| formula | symmetry | functional | result |
|---|---|---|---|
| C36H30Cl4O2P2Ti | #2 | HSE06 | calculated E_g 3.6 eV |
| SrIn2PaCl8 | #47 | r2SCAN+rVV10 | closest Pa–Cl contact distance 2.74 Å; closest Sr–Cl contact distance 2.99 Å; closest In–Cl contact distance 3.04 Å |
| ZrSb | P213 | r²SCAN | bulk modulus B_0 110 GPa |
| Ba2MgZn4Ge3 | #115 | r²SCAN | reflectance at a wavelength of 450 nm 51 %; reflectance at a wavelength of 550 nm 52 %; reflectance at a wavelength of 633 nm 51 %; reflectance at a wavelength of 650 nm 52 % |
| Sr4Au2O | #139 | r²SCAN | interband imaginary permittivity ε″ at 3 eV 1.2; interband imaginary permittivity ε″ at 5 eV 6.3 |
| LaPd3Ga4 | #123 | r²SCAN | E_form -0.7 eV atom⁻¹ |
| LaPdCuGa2 | I-4m2 | r²SCAN | closest Cu–Ga contact distance 2.50 Å; closest Pd–Ga contact distance 2.50 Å; closest La–Pd contact distance 3.30 Å |
| SrRhGe2 | #63 | r²SCAN | spectral extent of optical hyperbolicity 0.00 eV; average interband ε₂ between 800 and 2500 nm 29 |
| V6WRh | #65 | r²SCAN | reflectance dip wavelength 440 nm; R_min at the reflectivity dip 56 % |
| Rh7Ir | #225 | r²SCAN | volume 14 A^3/atom |
| Sc6Rh5Au | #65 | r²SCAN | spectral extent of optical hyperbolicity 0.00 eV; average interband ε₂ between 800 and 2500 nm 31 |
| Ta3WMo2 | P4/mmm | r²SCAN | C_abs/V of a small sphere in water (400–700 nm) 14 μm²/μm³; C_abs/V of a small sphere in water (700–1350 nm) 4.2 μm²/μm³ |